crystal & space group & method & result \\
\hline
Ca3Si5 & Fdd2 & r2SCAN & sunlight absorbed by an opaque piece 54 %; daylight through a 10 nm film 31 %; width of hyperbolic range 0.00 eV; mean interband ε2 from 800 to 2500 nm 23 \\
Ba2Pd6GaSb & R-3m & r2SCAN & sunlight absorbed by an opaque piece 48 %; daylight through a 10 nm film 29 %; width of hyperbolic range 0.00 eV; mean interband ε2 from 800 to 2500 nm 29 \\
YFeC & Imma & r2SCAN & sunlight absorbed by an opaque piece 53 %; daylight through a 10 nm film 36 %; width of hyperbolic range 0.00 eV; mean interband ε2 from 800 to 2500 nm 24 \\
BiNd$_2$N & P4/nmm & r2SCAN+rVV10 & sunlight absorbed by an opaque piece 62 %; daylight through a 10 nm film 36 %; width of hyperbolic range 0.00 eV; mean interband ε2 from 800 to 2500 nm 9.5 \\
Sr2AgAuAs2 & P-6m2 & r2SCAN+rVV10 & sunlight absorbed by an opaque piece 61 %; daylight through a 10 nm film 28 %; width of hyperbolic range 0.00 eV; mean interband ε2 from 800 to 2500 nm 6.4 \\
PdCoSr$_2$N & P4/mmm & r2SCAN & sunlight absorbed by an opaque piece 54 %; daylight through a 10 nm film 32 %; width of hyperbolic range 0.00 eV; mean interband ε2 from 800 to 2500 nm 18 \\
Ce2Zn6Ge3 & P-62m & r2SCAN & sunlight absorbed by an opaque piece 44 %; daylight through a 10 nm film 13 %; mean interband ε2 from 800 to 2500 nm 25 \\
Sn$_4$In$_2$Ir$_4$Ca & I$\bar{4}$2m & r2SCAN & sunlight absorbed by an opaque piece 54 %; daylight through a 10 nm film 23 %; width of hyperbolic range 0.00 eV; mean interband ε2 from 800 to 2500 nm 9.0 \\
Ga$_2$BaAs & Cm & r2SCAN+rVV10 & sunlight absorbed by an opaque piece 54 %; daylight through a 10 nm film 24 %; width of hyperbolic range 0.00 eV; mean interband ε2 from 800 to 2500 nm 12 \\
Sr2Ag2BiAs & P-6m2 & r2SCAN+rVV10 & sunlight absorbed by an opaque piece 58 %; daylight through a 10 nm film 22 %; width of hyperbolic range 0.00 eV; mean interband ε2 from 800 to 2500 nm 4.8 \\
Eu$_4$As$_2$O & I4/mmm & r2SCAN+rVV10 & sunlight absorbed by an opaque piece 69 %; daylight through a 10 nm film 60 %; width of hyperbolic range 0.00 eV; mean interband ε2 from 800 to 2500 nm 12 \\
Tc$_2$AmO$_8$ & P$\bar{3}$m1 & r2SCAN+rVV10 & sunlight absorbed by an opaque piece 76 %; daylight through a 10 nm film 80 %; width of hyperbolic range 0.00 eV; mean interband ε2 from 800 to 2500 nm 8.9 \\